formula & symmetry & system & functional & result \\
\hline
Co$_{3}$FeNi$_{2}$ & P3m1, #156 & - & PBEsol & ρ$_{calc}$ 9.225 g/cc; mean NN distance 2.442 Å; unit-cell parameter a 2.454 Å; unit-cell edge length c 12.08 Å; mean distance between the iron site and the 12 closest atoms 2.472 Å \\
Ti$_{2}$PdNi$_{3}$Al$_{2}$ & P3m1, #156 & -2% [1$\bar{1}$00] uniaxial strain & PET-OMAD-S (machine-learned potential) & volume per atom 13.5 Å³ per atom \\
VNiCoGa & F$\bar{4}$3m, #216 & in the unit cell of VIrCoGa & r2SCAN & mean NN distance 2.570 Å; mean distance between the nickel site and the 8 closest atoms 2.570 Å \\
Sc3VRu4 & R-3m & +0.75% biaxial strain in the (0001) plane & r2SCAN & unit-cell parameter a 4.478 Å; unit-cell edge length c 21.62 Å; ρ$_{calc}$ 7.830 g/cc; mean NN distance 2.611 Å; smallest first-neighbour distance of ruthenium 2.574 Å; largest Ru–ligand distance in the first coordination shell 3.306 Å \\
Au$_{2}$GeSe$_{3}$ & Cmc2$_{1}$, #36 & biaxial ε$_{∥}$ = +0.75%, (100) plane & rev-vdW-DF2 & hole eff. mass (directional harmonic avg.) 0.900 m0; strain-induced change in total energy 0.318 meV per atom; half-trace of the in-plane stress tensor (compression negative) 0.294 GPa \\
MoCo$_{4}$Al$_{5}$ & P4/mmm, #123 & biaxial ε$_{∥}$ = -2%, (100) plane & r2SCAN & volume per atom 11.8 Å³ per atom \\
Mg$_{3}$WO$_{6}$ & R3, #146 & - & optB88-vdW & lowest zone-centre optic mode frequency (negative when imaginary) 183.8 cm-1 \\
Be$_{2}$SSe & I$\bar{4}$2d, #122 & biaxial ε$_{∥}$ = -2%, (100) plane & PET-OMAD-S (machine-learned potential) & volume per atom 15.1 Å³ per atom \\